Computed values

When a neutral missing Ti atom (V(Ti)) (site 3 of 3) in ZrTi3C2S2 in P3m1 (32-atom cell) is calculated with DFT (PBEsol), the density of states within about 0.4 eV of the Fermi level is 0.319 states/eV per atom. When a neutral Te-on-Se antisite defect (Te(Se)) (next to 4 Zn) in Hg2Zn5Se2Te5 in P1 (28-atom cell) is calculated with DFT (PBEsol), the calculated widest gap near the Fermi level is 0.366 eV and the calculated gap between filled and empty levels is 0.366 eV. We ran r2SCAN+SOC on Y8C3NSe4 in R-3m (remark: doubtful: it includes the strain energy of another functional's geometry) and found that its energy of formation is -1.6 eV/atom. We ran r2SCAN meta-GGA on a neutral Ga-on-Se antisite (next to 1 Ga and 3 In) in In3Ga3Se8 in R-3m (28-atom cell) and found that its mean outward shift of the defect site's first shell of neighbours is -0.098 Å and its largest shift of a host atom is 0.240 Å. When Y2RuIn3 in P6_3/mmc is calculated with TASK, the density of states within about 0.4 eV of the Fermi level is 0.451 states/eV per atom. We ran MS-B86bl on Li substituting for Pb in PbO2 in Pnma (1 in 8) (remark: doubtful: it includes the strain energy of another functional's geometry) and found that its substitution energy is 3.5 eV. We ran v2-sregTM on a (100) film of CaFeC (about 12 Å thick (on the ordered crystal's own axes)) and found that its work function is 3.5 eV. When In at the Sn position (In(Sn)) in TiSnSe4 in P-1 (1 in 4) is calculated with TM (remark: doubtful: it includes the strain energy of another functional's geometry), the substitution energy is 0.4 eV. We ran HSEsol on a (010) film of CoPt3Ni3 (about 7 Å thick (on the ordered crystal's own axes), with Pd for the outermost Pt) and found that its net moment is 0.8 μB/atom. When pyrite IrO2 is calculated with optB86b-vdW, the density of states within about 0.4 eV of the Fermi level is 0.622 states/eV per atom. We ran DFT (PBEsol) on Au2Sn(101) surface in I4/mmm (13.6 Å film) and found that its work function is 4.4 eV. We ran r2SCAN meta-GGA on Pt8PdAl2(100) surface in C2/m (13.3 Å film) and found that its surface energy is 2.0 J/m2.